Calculated properties

formula, symmetry, case, measured, method, result
RuCu2Al4, Cmmm, -, -, DFT (LDA), volume per atom 13.9 Å^3/atom
SiI₃At, "Pmn2₁, orthorhombic", at 4 GPa, -, mTASK, computed E_gap 2.75 eV
CaLa₂RhO₆, "R3̄, rhombohedral", -0.75% biaxial strain in the (0001) plane, -, DFT (r2SCAN), computed E_gap 0.00 eV
Ba₂FePtO₆, "Fm3̄m, cubic", "+1.6% biaxial strain in the (110) plane, other dimensions held", -, DFT (r2SCAN), average distance from each atom to its closest neighbor 2.190 angstrom; shortest bond length from O to its first coordination sphere 2.023 angstrom; longest O bond length in the first coordination shell 2.062 angstrom
Sr3SnS, Pm-3m, -, -, BEEF-vdW, ΔE_f -1.12 eV atom⁻¹
TiPdGe, "Pnma, orthorhombic", -, -, BEEF-vdW, computed E_gap 0.00 eV
Co₈Mn₃FeGa₄, "Pm3̄m, cubic", -, -, SevenNet-0 (machine-learned potential), isotropic shear modulus μ (Hill approximation) 52.79 GPa; E_Hill 144.2 GPa; stiffness matrix element C11 208.1 GPa; stiffness matrix element C12 164.0 GPa; stiffness matrix element C44 93.40 GPa; isotropic Poisson ratio (VRH) 0.366
K₂MgGeS₄, "I4̄2m, tetragonal", -, -, hybrid DFT (HSE06), computed lowest direct band-gap energy E_dir 4.207 eV
MgHg₂ZnTe₄, "P3m1, trigonal", -, -, DFT-PBEsol, volume per atom 32.6 Å^3/atom
La₅OsSe₄, "I4/m, tetragonal", -, -, hybrid DFT (HSE06), "near-Fermi-level density of states (DOS, window half-width ≈ 0.2 eV) 0.574 states/eV per atom"
B₃AlAs₄, "Amm2, orthorhombic", -, -, PBEsol+D3, volume per atom 15.7 Å^3/atom
HfIrGa₅, "P4/mmm, tetragonal", -, -, DFT (r2SCAN), volume per atom 16.9 Å^3/atom
HfO2, Pca21, -1.5% uniaxial strain along [001], -, DFT (r2SCAN), average electron effective mass 1.83 mₑ
NiRh₂Ge₃, "P3̄m1, trigonal", -, -, optB88-vdW, "near-Fermi-level density of states (DOS, window half-width ≈ 0.2 eV) 0.534 states/eV per atom"
Y₂Au₄In₃, "P3̄m1, trigonal", -, -, DFT-PBEsol, volume per atom 21.0 Å^3/atom
Hf2SSe3, P3m1, -, -, rev-vdW-DF2, stiffness matrix element C13 8.81 GPa; stiffness matrix element C33 39.77 GPa; stiffness matrix element C44 11.87 GPa; isotropic Poisson ratio (VRH) 0.213
MnPd₂Co₃, "C2/m, monoclinic", -, -, hybrid DFT (HSE06), net magnetic moment μ 1.84 μ_B/atom
B₅N₂P₂Sb, "R3m, rhombohedral", -, -, DFT (r2SCAN), ΔE_f 0.14 eV atom⁻¹
Ba3GeS4, P4/mmm, -, -, DFT (r2SCAN), average electron effective mass 0.28 mₑ
ZnSb2, P-3m1, -, -, HSEsol, computed E_gap 0.00 eV
RuCo₂NiAl₂, "P3m1, trigonal", at 2.5 GPa, -, DFT (r2SCAN), "near-Fermi-level density of states (DOS, window half-width ≈ 0.2 eV) 0.577 states/eV per atom; spin polarization P close to the Fermi level -39.72 %; largest local magnetic moment (spin contribution) 1.214 μB"
Al₆N₂P₃Sb, "Pm, monoclinic", -, -, MACE-MPA-0 (machine-learned potential), lowest optical-branch frequency at the BZ center (negative for an imaginary mode) 67.92 cm-1
Au₃InSbBi, "P2₁/m, monoclinic", -, -, DFT-PBEsol, "near-Fermi-level density of states (DOS, window half-width ≈ 0.4 eV) 0.391 states/eV per atom"
Bi₂Te₃, "Fdd2, orthorhombic", "+2% biaxial strain in the (100) plane, other dimensions held", unstrained Bi2Te3 (R-3m): smallest direct gap = 0.18 eV, DFT (r2SCAN), computed lowest direct band-gap energy E_dir 0.662 eV